Computed values

crystal & case & functional & remark & C 1s binding energy shift with respect to C bound to 3 H and one Ga in gaseous trimethylgallium [eV] \\
\hline
pristine (001) facet of m-HfO2 & C atom (bonded to 3 H and Ga; one of 2 alike) of intact adsorbed GaMe3, θ = 0.95 nm⁻² & PBEsol ΔSCF on r²SCAN+rVV10 geometries & not checked against measurements; the surface is metastable, as it has a lower form & -0.54 \\